DFT results

With HSE06 on r2SCAN geometries, we obtain for an O atom (bonded to 1 Ga and 3 Zn; 3.51 Å from the defect) at an O vacancy holding two H (charge 0; as two H on metals; the missing O was bonded to 1 Ga and 3 Zn; nearest metals Ga at 1.6 Å, Zn at 2.1 Å, Zn at 2.2 Å, Zn at 3.0 Å and Zn at 3.5 Å) in amorphous Ga-Zn oxide (Ga:Zn = 1:5) (remark: such values missed their lab check; a learned potential made the glass; includes a lasting rearrangement of the glass) a quadrupole coupling C_Q of ¹⁷O of 2.29 MHz.

With HSE06 on r2SCAN geometries, we obtain for an O atom (bonded to 3 In; 3.42 Å from the defect) at interstitial H (charge -1; as a hydroxyl; nearest metals Zn at 2.5 Å, Zn at 2.6 Å, In at 2.7 Å, In at 2.7 Å and In at 2.8 Å) in a-In-Zn-O (cation ratio In:Zn = 5:1) (remark: such values missed their lab check; a learned potential made the glass; it may ionize in a larger cell; metals trap two of the electrons, and in HSE06 such forms are almost never as stable as charge +1) a quadrupole coupling C_Q of ¹⁷O of 4.45 MHz.